According to r2SCAN shifted to the HSE06 gap, Cd1 K1 Li1 O2 (space group C2/m, #12) has a refractive index at long wavelengths of 1.85, an electronic permittivity of 3.44, a refractive index at 589 nm of 1.93, a birefringence at long wavelengths of 0.113, a birefringence at 589 nm of 0.149 and a Abbe number of 12. At the r2SCAN shifted to the HSE06 gap + spin-orbit coupling level, Ce1 Na2 Sr1 Te4 (space group P2/m, #10) shows a refractive index at long wavelengths of 2.69, an electronic permittivity of 7.22, a refractive index at 589 nm of 2.99, a birefringence at long wavelengths of 0.246, a birefringence at 589 nm of 0.324 and an onset of direct absorption at 1 per μm of 1.38 eV. According to r2SCAN+rVV10 shifted to the HSE06 gap, Se1 Sr1 (space group R3m, #160) has a refractive index at long wavelengths of 2.19, an electronic permittivity of 4.81, a refractive index at 589 nm of 2.31, a birefringence at long wavelengths of 0.065, a birefringence at 589 nm of 0.083 and a Abbe number of 14. When Se1 Sr1 (Fm-3m) is measured, the refractive index is 2.19 (at 656 nm) and the electronic permittivity is 4.24. At the r2SCAN+rVV10 shifted to the HSE06 gap level, FrBrCl3 (space group P1) shows a refractive index at long wavelengths of 1.93, an electronic permittivity of 3.74, a refractive index at 589 nm of 2.04, a birefringence at long wavelengths of 0.658, a birefringence at 589 nm of 0.811 and a Abbe number of 11.